DFT results

DFT (PBEsol) predicts that WTi3 (Cmmm) (remark: without LO-TO splitting) has a highest Γ-point phonon frequency of 187 cm^-1.